compound & symmetry & system & theory & remark & result \\
\hline
MgPbSSe & P-6m2 & (11-20) surface, 4.0 Å film & HSE06 & - & average nearest-neighbor distance ⟨d_NN⟩ 2.617 Å; film thickness (nucleus to nucleus) 2.159 Å; minimum nearest-neighbour distance 2.510 Å \\
(100)-oriented MoCuO4-III surface & - & film thickness 13.9 Å & TM & not the ground state & maximum local spin moment 0.615 μ_B \\
CoRuMgSi & F-43m & - & HSEsol & - & density of electronic states g(E) within roughly 0.4 eV on either side of the Fermi level 0.253 states/eV per atom \\
Nb2SSe3 & P-6m2 & - & r2SCAN+D3(BJ)-ATM+SOC & - & density of electronic states g(E) within roughly 0.4 eV on either side of the Fermi level 0.705 states/eV per atom \\
TaSnTiSe6 & P3m1 & - & r²SCAN & - & density of electronic states g(E) within roughly 0.4 eV on either side of the Fermi level 0.307 states/eV per atom \\
(100)-oriented Al2PdFe2B2 surface & Cmmm & film thickness 4.3 Å & r²SCAN & - & average nearest-neighbor distance ⟨d_NN⟩ 2.117 Å; film thickness (nucleus to nucleus) 2.980 Å; minimum nearest-neighbour distance 1.749 Å \\
Sn3AlZr5 & P6_3/mcm & neutral Sn interstitial (Sn_i), supercell size: 36 atoms & HISS & - & density of electronic states g(E) within roughly 0.4 eV on either side of the Fermi level 0.434 states/eV per atom \\
Al2Au4ScCa & R-3m & Si substituting for Al (Si_Al), 1-in-8 replacement & SOGGA & doubtful: it includes the strain energy of another functional's geometry & energy of substitution 0.71 eV \\
(010)-oriented SnPd2 surface & Pnma & film thickness 4.3 Å & r²SCAN & - & average nearest-neighbor distance ⟨d_NN⟩ 2.719 Å; film thickness (nucleus to nucleus) 2.575 Å; minimum nearest-neighbour distance 2.677 Å \\
HgSnS2 & P3m1 & Bi substituting for S (Bi_S) (site 1 of 2), 1-in-18 replacement & PBEsol & doubtful & net spin magnetic moment per cell 0.500 μ_B; maximum local spin moment 0.118 μ_B \\
Ta3CrC4 & P4/mmm & V substituting for Cr, 1 in 4 & PBEsol & - & lattice parameter a 3.106 Å; c-axis lattice parameter 8.705 Å; average of the 6 shortest interatomic distances from the doping site 2.179 Å; volume change per atom 0.026 % \\
AlPS4 & C2/m & ultrathin sheet, 3-layer slab & HSE06+D3 & - & E_vac − E_CBM 3.59 eV \\